Calculated properties

Cd1 O14 P4 V2 (space group P-1, triclinic) was studied in r2SCAN+U, where its B/G equals 1.89, its P-wave velocity V$_{P}$ equals 6.23 km/s, its shear-wave speed c$_{s}$ equals 3.47 km/s, its average acoustic velocity equals 3.86 km/s, its θ$_{D}$ equals 503 K and its minimum lattice thermal conductivity equals 1.4 W m-1 K-1.
Within r2SCAN meta-GGA, La1 Mg2 Rh2 (space group I4/mmm, tetragonal) is found to have a CIELAB lightness of 79, an a* value of 2, a CIE 1976 b* coordinate of -2 and a C* (CIELAB color) of 3.
Within r2SCAN meta-GGA, Au5 Cu4 Ge1 (space group P4/mmm, tetragonal) is found to have a Cu 3d PDOS per atom integrated over occupied states of 9.8, an E$_{F}$-referenced center of mass of the occupied Cu 3d partial DOS of -2.51 eV, an Au 5d PDOS per atom integrated over occupied states of 9.7, an E$_{F}$-referenced center of mass of the occupied Au 5d partial DOS of -4.77 eV, a Ge 4s PDOS per atom integrated over occupied states of 1.8 and an E$_{F}$-referenced center of mass of the occupied Ge 4s partial DOS of -7.69 eV.
Sc2RuAl4Ge2 (space group I4/mmm) was studied in r2SCAN meta-GGA, where its Drude plasma frequency equals 3.56 eV, its RMS Fermi velocity equals 4.60 ×10⁵ m/s, its ρλ equals 18.6 ×10⁻¹⁶ Ω m², its ħω_p,min equals 3.17 eV, its maximum plasma frequency equals 3.74 eV and its resistivity–mean free path product along the best axis equals 17.0 ×10⁻¹⁶ Ω m².
Sr3LaFe2O8 (space group Amm2) was studied in HSE06 hybrid DFT, where its theoretical band-gap energy equals 1.0 eV.
Cl2 H2 Zn1 (space group P4$_{2}$/mmc, tetragonal) was studied in r2SCAN+rVV10, where its electron DOS effective mass equals 0.88 mₑ, its N$_{c}$ at 300 K equals 2.1e+19 cm⁻³, its energy of the next conduction band above the lowest one equals 0.00 eV, its hole effective mass m$_{p}$* equals 2.9 mₑ, its hole density-of-states effective mass equals 14 mₑ and its effective density of states at the valence band edge at 300 K equals 1.3e+21 cm⁻³.
Br8 Pu1 Rb2 Sr1 (space group P-1, triclinic) was studied in r2SCAN+U, where its Rb 4p PDOS per atom integrated over occupied states equals 6.0, its centroid of the occupied Rb 4p PDOS (E$_{VBM}$ = 0) equals -9.07 eV, its Pu 6d PDOS per atom integrated over occupied states equals 2.3, its Pu 5f PDOS per atom integrated over occupied states equals 4.9, its centroid of the occupied Pu 5f PDOS (E$_{VBM}$ = 0) equals -1.94 eV and its Br 4p PDOS per atom integrated over occupied states equals 5.5.
Within r2SCAN+rVV10, Cl8 Hg2 Tc1 Tl1 (space group P-1, triclinic) is found to have an intralayer electron effective mass of 2.0 mₑ, an electron DOS effective mass of 5.5 mₑ, a N$_{c}$ at 300 K of 3.3e+20 cm⁻³, an energy separation to the next conduction band of the same spin of 0.26 eV, a hole effective mass m$_{p}$* of 3.0 mₑ and an in-plane m$_{h}$* of 2.3 mₑ.
Within r2SCAN shifted to the HSE06 gap, Ba3 O8 P2 (space group R-3m, rhombohedral) is found to have a static index of refraction (electronic only) of 1.74, an electronic contribution to the dielectric constant of 3.04, a refractive index at a wavelength of 589 nm of 1.76, a Δn(λ → ∞) of 0.004, a birefringence at a wavelength of 589 nm of 0.004 and an Abbe number V$_{d}$ of 66. As measured, Ba3 O8 P2 (R-3m) has a refractive index of 1.645 (at 589 nm, greatest principal value).
Within r2SCAN meta-GGA, Pd2 Zn1 Zr3 (space group P4mm, tetragonal) is found to have a modulus of rigidity (G) of 44.7 GPa, an elastic modulus (E) of 120 GPa, a Poisson ratio (ν) of 0.35, a density ρ of 8.25 g/cm³, a bulk modulus B of 130 GPa and an elastic anisotropy index Aᵁ of 0.67.
SrMgZn2F8 (space group Cmmm) was studied in r2SCAN meta-GGA, where its volume equals 13 Å3/atom.
Ca1 Rh1 Si2 (space group Cmcm, orthorhombic) was studied in r2SCAN meta-GGA, where its volume-normalized absorption cross section of a small nanosphere in water (400–700 nm) equals 24 μm²/μm³ and its volume-normalized absorption cross section of a small nanosphere in water (700–1350 nm) equals 7.4 μm²/μm³.